According to DFT-LDA, a Sn_In center in InSrBa2 (space group P4/mmm) (25% Sn substitution) has a mean density of states in a window of roughly ±0.4 eV centred on E_F of 1.171 states/eV per atom. According to r2SCAN+SOC, a Sb_Rh center in RhNb3 (space group Pm-3n) (1-in-8 replacement) has a mean density of states in a window of roughly ±0.4 eV centred on E_F of 0.832 states/eV per atom. At the r2SCAN meta-GGA level, a neutral Ge_Ni center (next to 2 Ge, 4 Ni and 4 Si) in Ni3GeSi2 (space group P2_1/m) (24-atom simulation cell) shows a mean density of states in a window of roughly ±0.4 eV centred on E_F of 0.343 states/eV per atom. At the GGA-PBEsol level, a Lu_Pt center in niggliite (SnPt) (1-in-16 replacement) shows a mean density of states in a window of roughly ±0.4 eV centred on E_F of 0.417 states/eV per atom. At the r2SCAN meta-GGA level, a neutral Al-on-Fe antisite in CaFe2Al3 (space group Cmcm) (24-atom cell) shows a mean density of states in a window of roughly ±0.4 eV centred on E_F of 0.493 states/eV per atom, a spin polarization P close to the Fermi level of -23.19 %, a cell spin magnetic moment of 13.3 μ_B and a maximum site-projected spin moment of 2.323 μ_B. According to LAK, a Fe_Co center in Co2TiP2 (space group P-3m1) (25% Fe substitution) has a mean density of states in a window of roughly ±0.4 eV centred on E_F of 0.705 states/eV per atom. According to r2SCAN meta-GGA, a Zr_Al center (site 2 of 2) in D022 vanadium trialuminide (3.7% Zr substitution) has a mean density of states in a window of roughly ±0.4 eV centred on E_F of 0.301 states/eV per atom. At the r2SCAN meta-GGA level, a neutral Mo_W center (next to 6 Nb and 2 W) in Mo2W3Nb3 (space group R-3m) (32-atom simulation cell) shows a mean density of states in a window of roughly ±0.4 eV centred on E_F of 0.535 states/eV per atom. At the r2SCAN+SOC level, a C_P center in CuZr4P (space group P4/mcc) (1-in-4 replacement) shows a mean density of states in a window of roughly ±0.4 eV centred on E_F of 0.879 states/eV per atom. According to HSE06 hybrid DFT, a Ge_In center (site 3 of 3) in GaIn8Ca2 (space group Cmmm) (1-in-24 replacement) has a mean density of states in a window of roughly ±0.4 eV centred on E_F of 0.392 states/eV per atom. At the HSE06 hybrid DFT level, P substituting for Te (site 1 of 2) in Sc4SiTe3 (space group I4/mmm) (1 in 15) shows a mean density of states in a window of roughly ±0.4 eV centred on E_F of 0.343 states/eV per atom. According to HSEsol, a neutral V_Sc center in Sc6Mg2C (space group Fm-3m) (36-atom simulation cell) has a mean density of states in a window of roughly ±0.4 eV centred on E_F of 0.686 states/eV per atom. At the HSE06 hybrid DFT level, a neutral O_i center in Co3Fe (space group I4/mmm) (32-atom simulation cell) shows a mean density of states in a window of roughly ±0.4 eV centred on E_F of 0.286 states/eV per atom, a spin polarization P close to the Fermi level of -29.17 % and a maximum site-projected spin moment of 3.245 μ_B. According to HSE06 hybrid DFT, Zr3NbCu2 (space group P4/mmm) (remark: doubtful: the result may owe much to the strain of another method's geometry) has a mean density of states in a window of roughly ±0.4 eV centred on E_F of 0.969 states/eV per atom. According to GGA-PBEsol, a neutral Co vacancy (site 1 of 3) in Fe11Co5 (space group P4/mmm) (32-atom cell) has a mean density of states in a window of roughly ±0.4 eV centred on E_F of 0.724 states/eV per atom, a spin polarization P close to the Fermi level of -6.41 %, a cell spin magnetic moment of 70.69 μ_B and a maximum site-projected spin moment of 2.700 μ_B. At the GGA-PBEsol level, a Pd_Ni center in AuNiTi2 (space group P4mm) (1-in-8 replacement) shows a mean density of states in a window of roughly ±0.4 eV centred on E_F of 0.879 states/eV per atom. At the mBEEF level, a neutral V_Mg center in ZnSc2Mg (space group P4mm) (32-atom simulation cell) shows a mean density of states in a window of roughly ±0.4 eV centred on E_F of 0.987 states/eV per atom. At the HSE06 hybrid DFT level, a neutral F_i center in PdTlF3 (space group Pm-3m) (40-atom simulation cell) shows a mean density of states in a window of roughly ±0.4 eV centred on E_F of 0.202 states/eV per atom. According to r2SCAN+D3(BJ)-ATM, a Zr_Hf center in Nb4HfC3 (space group P6_3/mmc) (25% Zr substitution) has a mean density of states in a window of roughly ±0.4 eV centred on E_F of 0.530 states/eV per atom. At the optB88-vdW level, a neutral Hf_Ir center in PdIrHfSc (space group F-43m) (32-atom simulation cell) shows a mean density of states in a window of roughly ±0.4 eV centred on E_F of 0.790 states/eV per atom. At the GAM level, a Ga_Ge center (site 1 of 3) in Ir3La2MgGe4 (space group C222) (1-in-12 replacement) shows a mean density of states in a window of roughly ±0.4 eV centred on E_F of 0.678 states/eV per atom. At the r2SCAN meta-GGA level, a neutral V_Ni center in SnNi2La2 (space group P4/mbm) (30-atom simulation cell) shows a mean density of states in a window of roughly ±0.4 eV centred on E_F of 0.701 states/eV per atom. At the r2SCAN+D3(BJ)+SOC level, a Cd_Ag center in ZnAgPd3 (space group C2/m) (1-in-6 replacement) shows a mean density of states in a window of roughly ±0.4 eV centred on E_F of 0.376 states/eV per atom. According to GGA-PBEsol, a neutral Sc_Ca center in Al2Au4ScCa (space group R-3m) (32-atom simulation cell) has a mean density of states in a window of roughly ±0.4 eV centred on E_F of 0.406 states/eV per atom.